ScNb2B6 (space group P6/mmm) / HSE06 / theoretical band gap: 0.00 eV
Sr2In3Sn (space group Cm) / BEEF-vdW / average volume per atom: 31.9 A^3/atom